{"formula": "polar Pca2₁ phase of ZrO₂ with 3.12 cat.% Y and 3.12 cat.% Nb", "case": "mechanically free, single Zr₃₀YNbO₆₄ SQS, monodomain, long axis as 1, polarization as 3, sign of P taken from the fluorite reference", "xc": "r2SCAN+rVV10", "remark": "not checked against measurements", "stiffness tensor element c11 [GPa]": 365, "stiffness tensor element c22 [GPa]": 382, "stiffness tensor element c33 [GPa]": 368, "stiffness tensor element c23 [GPa]": 124, "stiffness tensor element c13 [GPa]": 107, "stiffness tensor element c12 [GPa]": 142}
{"formula": "the gas-phase dissociative electron attachment e⁻ + ZrF4(OH2) → ZrF3(OH2)⁻ + F", "xc": "B2GP-PLYP-D3(BJ)//ωB97X-D3(BJ)", "remark": "not checked against measurements", "reaction threshold energy from thermochemistry at 0 K [eV]": 6.02}
{"formula": "Al(EtCp)I2 adsorbed on Al/Co-terminated CoAl(110)", "xc": "optB88-vdW//rev-vdW-DF2", "remark": "the same calculation in rev-vdW-DF2 missed its lab check on binding energies; a bond is so stretched that an adsorbate may be little more than its pieces; some starts fell apart, so it may be short-lived", "free energy of adsorption with harmonic vibrational contributions at 200 °C and 10 Pa [eV]": -2.34, "free energy of adsorption with harmonic vibrational contributions at 300 °C and 10 Pa [eV]": -2.02, "free energy of adsorption with harmonic vibrational contributions at 400 °C and 10 Pa [eV]": -1.70}
{"formula": "NH₂/H-terminated AlN(101̄0) (one NH₂ on each surface Al, one H on each surface N)", "case": "band of the Hf-Cl stretch of Cl bonded to Hf (one mode per cell) at the reacting site after the step N-H* + HfCl4 → N-HfCl3* + HCl, 0.9 nm² supercell", "xc": "r2SCAN+rVV10", "remark": "not checked against measurements; noisy force constants; the product may have lower forms; less sure, as it couples to atoms that were held", "out-of-plane IR intensity per cell [km/mol]": 28}
{"formula": "bare rutile SnO2(110)", "case": "ordered monolayer of the thiol C4H10S (R-SH → RS* + H*, R = butyl, H* on a surface anion), areal density 4.66 nm⁻², 2-molecule supercell", "xc": "r2SCAN+rVV10 on rev-vdW-DF2 geometries", "remark": "this kind of calculation missed its lab check; sensitive to the slab's thickness; such changes were mostly too negative; the slab's gap closes, so charge may pass between its sides", "surface-dipole contribution to the work function change on coating (vacuum-level step, no band bending) [eV]": -2.42}
{"formula": "bare TiN(100)", "case": "inhibitor layer of trimethoxy(phenyl)silane (bound by SiPh(OMe)3 → SiC8H11O2* + CH3O*), 1.78 nm² cell", "xc": "RPBE//r2SCAN+rVV10", "remark": "r2SCAN+rVV10 missed its lab check on layers' densities and losses", "incremental reaction energy per molecule from 0 to 0.6 molecules per nm² [eV]": 0.72}
{"formula": "NiAl", "sg": "Pm3̄m", "case": "freestanding 0.74 nm (111) film, conduction along [101̄] at 300 K, ordered array of 7.1 chlorine adatoms per nm² on the upper face of 9 atomic layers ending in aluminum on both sides", "xc": "RPBE on rescaled r2SCAN geometries", "remark": "not checked against measurements", "ballistic Landauer conductance per width [G₀/nm]": 8.62, "ballistic conductance per unit cross-sectional area [×10¹⁵ S/m²]": 0.882, "per-area ballistic conductance ratio (G/A)/(G/A)_bulk": 0.884, "conductivity relative to bulk at the same constant relaxation time": 0.789, "fraction of the adsorbate-free film's ballistic conductance along the same lattice direction": 0.866}
{"formula": "removal of NH₂ from gaseous SeH(NH₂) to leave SeH", "xc": "PBE0-D3(BJ)//ωB97X-D3(BJ)", "remark": "not checked against measurements", "D_0 [eV]": 2.33}